Computed values

RPBE//r2SCAN+rVV10 predicts that the etch step *InBr + Br2(g) → *InBr-Br + Br (on 1 P), where Br is shared with In (Br2 splitting its Br-Br bond; once the site has reacted with 1 Br2) on clean InP(110) surface (1.47 nm² supercell) (remark: not checked against measurements) has an adsorption energy of the reactant in the initial state, negative when bound of -0.21 eV and an E(product) − E(separated reactants) of -1.00 eV.
ωB97M-V//r2SCAN+rVV10 gives bare m-ZrO₂(1̄11) with adsorbed CF₃ (non-dissociative adsorption, θ = 0.75 nm⁻²) (remark: not checked against measurements; at best metastable, as a reacted form is lower in r2SCAN+rVV10) an E_slab+ads − E_slab − E_ads,free of -1.55 eV.
r2SCAN+rVV10 gives a surface O atom (bonded to 2 Hf, and to Si of the adsorbate; 0.1 Å below the adsorbate-free surface's top heavy atom; one of 2 alike) beside reacted trisilylamine (split into H8NSi3 (on Hf and O) and H (on Hf)) on clean m-HfO₂(001) (areal coverage of 0.95 per square nanometer) (remark: the surface is metastable, as it has a lower form; other products may be lower) a d_min(O–Hf) of 2.12 Å, a maximum O–Hf bond length of 2.15 Å and an O–Si bond length to the adsorbate of 1.69 Å.
harmonic transition-state theory on optB88-vdW//rev-vdW-DF2 predicts that the reaction MoO2(acac)2* → MoO2(acac)* + acac* on Mo(321) precovered with 5.4 CO per nm² (1.67 nm² cell, acac: acetylacetonate) (remark: the same calculation in rev-vdW-DF2 missed its lab check on clean surfaces' barriers; the surface itself rearranges; the layer rearranges into a higher form than its reference, and a lower one may exist; DFT didn't follow the whole path; may be too fast, as any rise to the separated fragments isn't counted) has a log10(kf/s⁻¹) at 200 °C of 4.6, a log10(kf/s⁻¹) at 300 °C of 6.1, a log10(kf/s⁻¹) at 400 °C of 7.1 and a log10(reaction probability per collision from the gas) at 300 °C, site blocking by the layer ignored of 0.0.
HISS + transition-state theory with a kT/h prefactor predicts that a Si dangling bond (backed by three Si, a model of the Pb1 centre) near the interface of SiO2 on Si(001) (model 3) (1.0 Å into the Si from interface 1, total charge 0, reaction: Si-H → H in one of that atom's back bonds) (remark: one path at one site in one model; the same calculation in HSE06 missed its lab check) has a lg(kf/s⁻¹), ZPE-corrected, at 125 °C of -13.4 and a lg(kf/s⁻¹), ZPE-corrected, at 400 °C of -2.4.
DFT-r2SCAN gives a Zn atom (bonded to 4 O; 2.02 Å from the defect) at an O vacancy holding one H (charge +1; as H on metal; the missing O was bonded to 1 Ga and 3 Zn; nearest metals Ga at 1.7 Å, Zn at 2.0 Å, Zn at 2.1 Å, Zn at 2.6 Å and Zn at 3.4 Å) in amorphous In-Ga-Zn-O (In:Ga:Zn = 1:3:6) (remark: such values missed their lab check; a learned potential made the glass) a C_Q(⁶⁷Zn) of 33.4 MHz and an electric-field-gradient (EFG) asymmetry η of 0.25.
DFT-r2SCAN gives an O atom (neighbours In at 2.10 Å (which has 4 O), In at 2.17 Å (5 O), In at 2.24 Å (6 O), In at 2.41 Å (5 O); 2.57 Å from the defect) at an O vacancy (charge +2; the missing O was bonded to 3 In; nearest metals In at 2.2 Å, In at 2.4 Å, In at 2.6 Å, In at 3.0 Å and In at 3.4 Å) in am-In₂O₃ (remark: such values missed their lab check; a learned potential made the glass) a ¹⁷O quadrupole coupling constant (C_Q) of 2.63 MHz and an electric-field-gradient (EFG) asymmetry η of 0.75.
DD-r2SCAN predicts that substitutional iron on the lanthanum site (Fe_{La}) in hexagonal La₂O₃ (M_tot = 6 μ_B at q = +3, M_tot = 7 μ_B at q = +2, metastable state at q = +3) (remark: the same atoms are lower as another defect; may be a broken-symmetry spin state; the host also self-traps holes; such values missed their lab check) has an optical ionization energy (vertical) for hole detrapping from charge +3 of 2.08 eV.